Computed values

When monoclinic ordered Ga0.4Al0.6P0.2Sb0.4As0.4 in C2 is calculated with LAK (remark: doubtful: it includes the strain energy of another functional's geometry), the Ga2Al3PAs4–Ga2Al3PSb4 mixing energy (Imm2 endmembers as reference) is 16.99 meV atom⁻¹.